DFT results

Calculations on GaBAsN (Cm, No. 8) with MACE-MPA-0 (machine-learned potential) yield a vt (polycrystal) of 2.719 km/s and a θD from elastic constants of 381.7 K. With PBE0@PBE, we obtain for the (11-20) surface of Mg2Zn2S3Se (P3m1) (9.8 Å film) a theoretical VBM–CBM gap of 4.30 eV. Calculations on the (11-20) surface plane of B2NP (R3m, No. 160) (5.8 Å slab) with PBEsol yield an electron affinity (EA) of 4.24 eV. With TPSS, we obtain for In substituting for Sc in rock-salt ScN (Fm-3m) (1 in 16) a DOS within ~0.4 eV of EF of 0.023 states/eV per atom. With PBE+D3(BJ), we obtain for neutral antisite selenium on the molybdenum sublattice (Se_Mo) (next to 3 S and 3 Se) in ordered MoS0.5Se1.5 (P3m1, No. 156) (24-atom host supercell) a theoretical widest band gap in the vicinity of the Fermi level of 0.337 eV and a theoretical E_gap (HOMO-LUMO) of 0.000 eV. With PBE, we obtain for the (010) surface of AlGaPAs (Pmc21) (6.8 Å film) an ionisation energy of 5.02 eV. With HSE06@PBE, we obtain for the (11-20) surface of CuPt-ordered InGaP2 (R3m) (8.1 Å film) an ionisation energy of 5.70 eV. With PBEsol, we obtain for VInC2 (P63mc, No. 186) (remark: without LO-TO splitting) a highest Γ-point phonon frequency of 876 cm^-1. Calculations on PtTiSi2 (Pmn21, No. 31) with r2SCAN yield a DOS within ~0.2 eV of EF of 0.378 states/eV per atom. Calculations on the (101) surface plane of L10 GaTi (P4/mmm, No. 123) (9.1 Å slab) with PBE yield a vacuum work function of 4.31 eV. With PBE+D3(BJ), we obtain for a sheet of ZrTaS4 (P2/m, No. 10) (1L) a cleavage energy Ecl of 0.51 J/m2. With PBEsol, we obtain for CsRbSnI4Br2 (I-4m2) a ρ of 4.638 g/cm3, an avg. NN distance rNN of 3.032 Å, a cell length a of 8.066 Å, a unit cell dimension c of 11.06 Å, an average distance between each I atom and its closest neighbour of 2.856 Å and an average distance between each Br atom and its closest neighbour of 2.639 Å. With PBEsol, we obtain for Ga2BAl3N6 (P31m, No. 157) a ΔEf of -1.09 eV atom⁻¹. With PBEsol, we obtain for ordered Cs0.5Rb0.5BC7 (Cm, No. 8) a cell length a of 10.10 Å, a b-axis lattice constant of 11.54 Å and a unit cell dimension c of 5.057 Å. With HSE06, we obtain for the (001) surface plane of monoclinic ZrO2 (10.6 Å slab) (remark: doubtful: a label or description may not fit the structure that was computed) an ionisation energy of 8.17 eV. Calculations on Ta2AgLiTe6 (C2/m, No. 12) with PBEsol yield a minimum nearest-neighbour distance of 2.655 Å. Calculations on a sheet of GaTe with r2SCAN yield an ionisation energy of 5.55 eV. Calculations on the (010) surface plane of ordered In0.8Ga0.2P0.8As0.2 (Cm, No. 8) (8.2 Å slab) with PBEsol yield an ionisation energy of 5.19 eV. With MACE-MPA-0+D3(BJ) (machine-learned potential), we obtain for Hf3Se5S (P31m) a ΔEf of -1.44 eV atom⁻¹. Calculations on a sheet of SnHfS2Se2 (P2/m, No. 10) (2-layer stack) with LDA yield a vacuum work function of 6.32 eV. Calculations on Sr2K5As3 (I4/mmm, No. 139) with PBEsol yield a lowest Γ-point phonon frequency excluding acoustic modes (imaginary reported as negative) of 38.29 cm^-1. Calculations on MgZnCdHgSe4 (Pm) with MACE-MPA-0 (machine-learned potential) yield a vt (polycrystal) of 1.733 km/s and a θD from elastic constants of 191.0 K. Calculations on the (010) surface of Sb2SSeTe (P21/m) (6.1 Å film) with HSEsol (remark: doubtful: the cell's symmetry or starting geometry may have kept it from a lower structure) yield a theoretical min. direct gap of 0.301 eV. With WC, we obtain for Pt3CaSrO8 (R3m, No. 160) a hole eff. mass (directional harmonic avg.) of 2.466 m₀ and a mixing energy relative to Ca2Pt3O8 and Sr2Pt3O8 in the R-3m structure of 5.023 meV/atom. Calculations on Pb3SeTe2 (P-3m1, No. 164) with PBE yield an atomic volume of 33.6 Å³ per atom. With PBE, we obtain for SnPb2S3 (I4/mmm) a cell length a of 4.212 Å, a unit cell dimension c of 17.86 Å, a ρ of 6.593 g/cm3, an avg. NN distance rNN of 2.943 Å and a minimum nearest-neighbour distance of 2.922 Å. With r2SCAN, we obtain for the (110) surface plane of CoTi (Pm-3m, No. 221) (6.2 Å slab) (remark: doubtful) a theoretical VBM–CBM gap of 0.00 eV. When bulk CoTi (Pm-3m) is measured, the band gap is 0 eV (a metal, no gap). Calculations on the (100) surface plane of Cd3SeS2 (Imm2, No. 44) (6.3 Å slab) with r2SCAN+D3(BJ) yield an ionisation energy of 6.02 eV. Calculations on the (11-20) surface of CuPt-ordered InAlP2 (R3m) (6.1 Å film) with HSE06 yield an ionisation energy of 5.89 eV. Calculations on ordered In0.5Ga0.5Se (P63mc, No. 186) with PBE+D3(BJ) yield an elastic tensor component C13 of 11.23 GPa, an elastic tensor component C33 of 38.95 GPa, an elastic tensor component C44 of 9.18 GPa and a ν_VRH of 0.261. With PBEsol, we obtain for iron at the zinc position (Fe_Zn) in ordered Mg0.5Zn0.5O (P3m1, No. 156) (1 out of 9) (remark: doubtful: the moment doesn't fit the electron count, so bands are partly filled on this k-mesh) a net μ_spin per cell of 4.175 μB and a largest local magnetic moment (spin contribution) of 3.563 μB. Calculations on Al2B2PN3 (P3m1, No. 156) with PET-OMat-S (machine-learned potential) yield an elastic tensor component C44 of 67.31 GPa and a Γ-point frequency of the computational cell's topmost phonon branch of 1072 cm^-1.